First-principles data

| formula | system | method | remark | decadic logarithm of the reactive sticking coefficient at 300 °C in the absence of blocking by the layer |
|---|---|---|---|---|
| the reaction Mo((CH3)3CN)2(N(CH3)2)2* → Mo(CH3C(CH2)(CH3)N)((CH3)3CN)(N(CH3)2)2* + H* on Mo(110) precovered with 9.1 O per nm² | 1.75 nm² cell | harmonic transition-state theory on r2SCAN+rVV10//rev-vdW-DF2 | the same calculation in rev-vdW-DF2 missed its lab check on clean surfaces' barriers; may be too fast, as any rise to the separated fragments isn't counted | 0.0 |